otherwise hydrogen-terminated diamond (111), reaction CH3* + H* → CH4(g) (recombinative desorption) at two neighbouring top atoms (C-CH3 and C-H), slab area 0.88 nm² per cell | rev-vdW-DF2//r²SCAN+rVV10 (remark: not checked against measurements) | reaction energy to the separated products 3.36 eV